Formula & Symmetry & System & Theory & Atomic volume [Å³ per atom] \\
\hline
Cd1 O2 Sn1 & P4mm & at 1 GPa & r2SCAN+rVV10 & 16 \\